compound	symmetry	system	theory	remark	result
Hf in place of one Ni atom 0.5 Å below the Ni/Si-terminated NiSi(111) surface	-	axes b < a < c	RPBE on rescaled rev-vdW-DF2 geometries	the same calculation in rev-vdW-DF2 missed its lab check on pure metals; metastable, as a structure with a displaced host atom lies lower; reference state: metastable, as a structure with a displaced host atom lies lower	segregation energy (from the like site 4.0 Å deep, negative if this site is favored) -1.57 eV
aluminium	Fm-3m	Al-site Zn at the energy barrier top for 1/6[11-2] shear on (111)	r2SCAN meta-GGA	not checked against measurements	segregation energy (on the site nearest the fault plane, negative if bound) -0.017 eV; change in the fault energy per 1% of sites (estimated for a dilute random solution) -0.3 mJ/m²
cadmium(II) telluride	F-43m	interstitial Cu atom at a coherent twin interface on the (111) plane, rotation twin, q = +1	PBEsol on r²SCAN geometries	not checked against measurements	segregation energy (on the lowest site in the fault, negative if bound, from the side of the polar fault on which the guest's energy is lower) -0.048 eV
titanium	P63/mmc	Sb_Ti at the (0001) I2 stacking fault	PBEsol on r²SCAN geometries	not checked against measurements; the reference site may not be converged	segregation energy (on the site nearest the fault plane, negative if bound) -0.419 eV
In in place of one Ni atom 0.7 Å below the Ni-terminated δ-Ni2Si(100) surface	-	axes b < a < c, In relaxes off the site	RPBE on rescaled rev-vdW-DF2 geometries	the same calculation in rev-vdW-DF2 missed its lab check on pure metals; reference state: a host atom moved far off its site	segregation energy (from the like site 3.8 Å deep, negative if this site is favored) -2.52 eV
columbium	Im-3m	Nb-site W at the energy barrier top for 1/2[1-11] shear on (110)	PBEsol on r²SCAN geometries	not checked against measurements	segregation energy (on the site nearest the fault plane, negative if bound) 0.221 eV; segregation energy (on the lowest site near the fault, negative if bound) -0.011 eV
gallium mononitride	P63mc	tin on a nitrogen site at an I1-type (0001) stacking fault, charge state -1	r2SCAN meta-GGA	not checked against measurements	segregation energy (on the site nearest the fault plane, negative if bound, from the side of the polar fault on which the guest's energy is lower) -0.053 eV
elemental ruthenium	Fm-3m	Ge_Ru at the ISF on the (111) plane	RPBE on rescaled r²SCAN geometries (VASP)	not checked against measurements; the reference site may not be converged	segregation energy (on the site nearest the fault plane, negative if bound) 0.421 eV; segregation energy (on the lowest site near the fault, negative if bound) -0.051 eV